triclinic SiAsS [P-1], atomically thin sheet, 2L; HLE17; electron effective mass m* 0.45 m0
Mg2CdSe3 [Cc]; HSE12; electron effective mass m* 0.19 m0
Hg2Zn3Se2STe2 [Cm]; r2SCAN meta-GGA; electron effective mass m* 0.06 m0
monoclinic GeBiSbTe₄ [C2/m], atomically thin sheet, 2L; r²SCAN+rVV10; electron effective mass m* 0.10 m0
cubic ScCa₂SbO₆ [Fm-3m]; r²SCAN-L; electron effective mass m* 0.42 m0
cubic TiInCu₃Se₄ [P-43m]; DFT-LDA; electron effective mass m* 0.81 m0
BaSrSH2 [C2/m]; r2SCAN meta-GGA; electron effective mass m* 0.78 m0
Ba4Na4Se3SF4 [I4mm]; DFT (PBEsol); electron effective mass m* 0.33 m0
monoclinic Sb₂Se₃ [P2₁/c], atomically thin sheet, 1L; r²SCAN+D3(BJ); electron effective mass m* 0.45 m0
monoclinic PbGe₃O₈ [P2]; SCAN; electron effective mass m* 0.17 m0
Bi2Si2O7 [C2/m]; DFT (PBEsol); electron effective mass m* 0.72 m0
Li2RaGeSe4 [I-42m]; MS0; electron effective mass m* 0.43 m0
monoclinic TaLi₂O₃ [C2/m]; DFT (PBEsol) (remark: doubtful: the gap is so narrow that the bands may be inverted); electron effective mass m* 1.42 m0
monoclinic AgYS₂ [C2/m]; r²SCAN+D3(BJ)-ATM+SOC; electron effective mass m* 0.82 m0
MgTl2SiSe4 [I-42m]; r2SCAN meta-GGA; electron effective mass m* 0.31 m0
triclinic TiMg₂O₄ [P-1]; r2SCAN meta-GGA (remark: doubtful); electron effective mass m* 2.26 m0
cubic SrNaAs [F-43m]; optB88-vdW; electron effective mass m* 0.17 m0
ZrS2 [R-3m]; HSE06+D3; electron effective mass m* 0.51 m0
monoclinic Cu₂Sr₃BaSi₄O₁₄ [Cm]; r2SCAN meta-GGA (remark: doubtful); electron effective mass m* 2.29 m0
trigonal PdLi₂I₆ [P-31m]; r²SCAN+D3(BJ) (remark: doubtful); electron effective mass m* 1.67 m0
rhombohedral SbSeCl [R-3m]; HSE06+D3; electron effective mass m* 0.26 m0
rhombohedral CaS₂O₆ [R3]; DFT-LDA; electron effective mass m* 0.94 m0
trigonal BiCdRbCl₆ [P312]; DFT-LDA (remark: doubtful); electron effective mass m* 0.90 m0
monoclinic Ga₃AlS₄Se₂ [Cm]; r2SCAN meta-GGA (remark: doubtful); electron effective mass m* 0.49 m0